Computed values

compound & symmetry & system & method & remark & result \\
\hline
gas-phase reaction WHBr4 → WBr3 + HBr & - & - & transition-state theory on PBE0-D3(BJ) & not checked against measurements; the products need a change of spin & log10 of the high-pressure rate constant in s⁻¹ (200 °C) -6.9; log10 of the high-pressure rate constant in s⁻¹ (300 °C) -3.2; log10 of the high-pressure rate constant in s⁻¹ (400 °C) -0.6 \\
bare Mo(110) & - & C atom (in C4H4S; bonded to H, C and S, and to Mo of the surface) of reacted thiophene (rearranged), coverage 0.89 per nm² & r2SCAN ΔSCF on r2SCAN+rVV10 geometries & its lab check passed, but had no case like this; other products may be lower & core-level C 1s binding energy (from the Fermi level, calibrated to one measured line) 284.01 eV \\
SiClF3* → SiClF2* + F* on Ni/Si-terminated NiSi(111) & - & - & r2SCAN+rVV10//rev-vdW-DF2 & the same calculation in rev-vdW-DF2 missed its lab check; the saddle is mainly another motion than the bond's breaking & activation barrier from the adsorbed reactant 0.77 eV; energy of the transition state relative to the gas-phase reactant 0.44 eV \\
OH-terminated monoclinic ZrO2(-111) (4.5 bridging OH nm⁻²) & - & band of the antisymmetric deformation of CH3 bonded to Si (6 modes per cell) at the reacting site after the step O-H* + SiMe3(NMe2) → O-SiMe3* + HNMe2, 1.3 nm² cell & r2SCAN+rVV10 & not checked against measurements; the product may have lower forms & infrared intensity (per cell, field normal to the surface) 6.2 km/mol \\
gas-phase reaction WF6 + SiCl(OSiH3)3 → WClF5 + SiF(OSiH3)3 & - & second reactant: a molecular model of a chloride; surface modeled: silica & transition-state theory with Eckart tunneling on ωB97M-V//ωB97X-D3(BJ) & not checked against measurements & log10 of the rate constant in cm³ molecule⁻¹ s⁻¹ (100 °C, high-pressure limit) -33.6; log10 of the rate constant in cm³ molecule⁻¹ s⁻¹ (200 °C, high-pressure limit) -30.0; log10 of the rate constant in cm³ molecule⁻¹ s⁻¹ (300 °C, high-pressure limit) -27.6; log10 of the rate constant in cm³ molecule⁻¹ s⁻¹ (400 °C, high-pressure limit) -25.9 \\
gas-phase reaction [CdH2]2 → 2 CdH2 & - & - & r2SCAN-D4//PBE0-D3(BJ) & not checked against measurements; the dimer is a loose pair & dissociation enthalpy at 298 K 30.2 kJ/mol \\
amorphous Al2O3 with 7.2×10¹⁴ OH/cm² & - & reaction [C2H3O2]* + MoO2Cl2 → Cl* + [C2H3O2]MoO2Cl* at a full inhibitor layer of acetic acid (bound by AcOH + OH* → C2H3O2* + H2O; 5.4 per nm²), less one molecule per cell,, 1.11 nm² cell, gas at 10 Pa & transition-state theory on HSE06-D3(BJ)//r2SCAN+rVV10 & not checked against measurements; one patch of a glass that a learned potential made; the product can fall back, so it assumes a further step that takes 1 s; the reference layer relaxed to a lower form; the slab has a lower form; with estimated vibrations & log10 of the net rate per site in s⁻¹, ignoring competing reactions (250 °C) -11.3; log10 of the net rate per site in s⁻¹, ignoring competing reactions (400 °C) -11.9; log10 of the net rate per site in s⁻¹, ignoring competing reactions (550 °C) -12.3 \\
reduced-density amorphous InGaZnO4 (ρ = 5.53 g cm⁻³) & - & In atom (bonded to 6 O at 2.05 to 2.46 Å), defect-free, quenched sample 6 & DFT (r2SCAN) & such values missed their lab check, which had only other elements; a learned potential made the glass & quadrupole coupling C_Q of ¹¹⁵In 171 MHz; field-gradient asymmetry η 0.76 \\
TaSe3 & P21/m & r2SCAN structure, axes b < a < c & PBEsol + Boltzmann transport with a constant relaxation time & the same calculation in r2SCAN missed its lab check on Hall coefficients for a constant mean free path; without dispersion, so weakly bound layers or chains may lie too far apart; the mean Hall coefficient's sign depends on the scattering that is assumed; so anisotropic that a polycrystal's value can lie far from the mean & ordinary weak-field Hall coefficient at 295 K (negative if electron-like) (averaged over directions) 24.6 ×10⁻¹⁰ m³/C \\
atomic F adsorbed on amorphous HfO2 with 6.7 F per nm² & - & coverage 0.84 per nm² & r2SCAN+rVV10 & not checked against measurements; one small patch, and a learned potential made the glass; the surface is metastable, as it has a lower form & adsorption energy (negative if bound) -2.91 eV; adsorption energy (against half a free F2 molecule) -2.05 eV \\
amorphous TiO2 with 4.1×10¹⁴ OH/cm² & - & reaction C4H9S* → C4H8 + S* + H* at a full inhibitor layer of butanethiol (bound by BuSH + OH* → C4H9S* + H2O; 2.7 per nm²), 1.46 nm² cell & r2SCAN+rVV10 & one patch of a glass that a learned potential made & Bader charge of the reacting O atom at the transition state -1.15 e; Bader charge of the reacting S atom at the transition state -0.86 e; Bader charge of the reacting H atom at the transition state 0.41 e \\
hexafluorobutadiene adsorbed on θ-TaN(0001), with a full layer of NH in the places of the next N & - & coverage 1.12 per nm², intact & r2SCAN+rVV10 & an idealized termination & shortest nonbonded distance from adsorbate C to surface H 2.62 Å \\
ZrO2 with the monoclinic P21/c structure and dual cation substitution by In (3.12%) and Ta (3.12%) & - & stress-free, one quasi-random Zr30InTaO64 cell & DFT (PBEsol) & - & mean static permittivity (at fixed strain) 20.8; lowest principal static permittivity (at fixed strain) 17.0; middle principal static permittivity (at fixed strain) 21.7; highest principal static permittivity (at fixed strain) 23.7 \\
HNMe2 adsorbed on Si(100)-(2×1), with one Cl on each dimer atom & - & coverage 0.85 per nm², intact & r2SCAN+rVV10 & - & shortest nonbonded distance from adsorbate H to surface Cl 2.98 Å \\
pair of neutral K and Rb atoms in vacuum & - & lowest electronic state found, positive if the Rb end is positive & scalar-relativistic r2SCAN & - & dipole moment (1.2 Å apart) 0.03 D; dipole moment (1.3 Å apart) -0.70 D; dipole moment (1.4 Å apart) -0.39 D; dipole moment (1.5 Å apart) -0.08 D; dipole moment (1.6 Å apart) 0.15 D; dipole moment (1.8 Å apart) 0.44 D \\
rutile tin(IV) oxide & P4_2/mnm, no. 136 & In-on-Sn substitution (In_Sn), with the pure elements as reservoirs & rev-vdW-DF2 with HSE06 band edges & not checked against measurements & formation energy with Fermi level in mid gap 2.14 eV; most stable charge with Fermi level in mid gap -1 e \\
clean tungsten (110) surface & - & reaction [C4H12NSi]* + Mo(NMe2)4 → NMe2* + [C4H12NSi]Mo(NMe2)3* (Mo(NMe2)4 = tetrakis(dimethylamido)molybdenum) at a full inhibitor layer of bis(dimethylamino)dimethylsilane (bound by SiMe2(NMe2)2 → SiC4H12N* + C2H6N*; 1.3 per nm²), 1.48 nm² cell & optB88-vdW//r2SCAN+rVV10 & not checked against measurements; from a constrained structure, not a true saddle & transition-state energy (relative to the separated reactants) 3.02 eV; activation barrier (from the adsorbed state) 3.86 eV \\
gaseous TeO(OH)⁺ & - & singlet, cation of: hydroxooxotellurium & ωB97X-D3(BJ) & - & zero-point energy 0.443 eV \\
amorphous SiO2 with 4.1×10¹⁴ OH/cm² & - & reaction O-H* + APTES → O-Si(OEt)2(C3H8N)* + EtOH (APTES = (3-aminopropyl)triethoxysilane), 1.45 nm² cell & r2SCAN+rVV10 & one patch of a glass that a learned potential made; the slab has a lower form & length of the new Si-O bond in the product 1.65 Å \\
amorphous In-Ga-Zn-O (In:Ga:Zn = 2:1:1) & - & O atom (bonded to 3 In; 3.27 Å from the defect) at an O vacancy holding one H (charge +1; as H on metal; the missing O was bonded to 1 In, 1 Ga and 1 Zn; nearest metals Ga at 1.8 Å, In at 2.3 Å, Zn at 2.6 Å, Ga at 3.3 Å and Zn at 3.5 Å) & HSE06 on r2SCAN geometries & such values missed their lab check; a learned potential made the glass & quadrupole coupling C_Q of ¹⁷O 4.78 MHz \\
TiN(111) slab capped by a complete O plane in place of the next N plane, with one O–H bond per three capping O atoms & - & C atom (in C4H8O; bonded to 3 H and C) of reacted butanal (turned into C4H9O2 (with OH from the slab, on Ti)), coverage 1.08 per nm² & RPBE ΔSCF on r2SCAN+rVV10 geometries & its lab check passed, but had no case like this; an idealized termination; other products may be lower; the hole is probably overscreened in this small cell & core-level C 1s binding energy (from the Fermi level, calibrated to one measured line) 285.53 eV \\
Si–F bond cleavage in Si(OH)3-F by NH3 in aqueous solution & - & 3 further explicit waters, etchant at 1 mol/L, associative path & PBE0-D3(BJ)/SMD//B3LYP-D4 & this method missed its lab check; the change with temperature is unreliable & log10 of the Eyring rate per bond in s⁻¹ (80 °C, 1 mol/L of etchant) 0.9 \\
AsGaIn≡As• centre near the interface of Al2O3 on As-terminated In0.5Ga0.5As(001) & - & 1.3 Å into the In0.5Ga0.5As from interface 1, the upper As-terminated (001) face of In0.5Ga0.5As against Al2O3, total charge +1, reaction: As-H + H on an anion → bare As + H2 & HISS & one path at one site in one model; a lower spin state wasn't relaxed; not checked against measurements & reverse barrier 1.41 eV \\
H-passivated Ge(100)-(2×1), each dimer atom bonded to one H & - & reaction Ge-H* + HfCl4 → Ge-HfCl3* + HCl (ligand exchange on a hydrogen-ended surface), 1.28 nm² cell & r2SCAN+rVV10 & - & H-Cl distance at the transition state (a bond that the reaction forms) 1.41 Å; Hf-Ge distance at the transition state (a bond that the reaction forms) 2.79 Å; Ge-H distance at the transition state (a bond that the reaction breaks) 2.07 Å; Hf-Cl distance at the transition state (a bond that the reaction breaks) 2.71 Å; lower bound on the transition state's imaginary frequency 239 cm-1 \\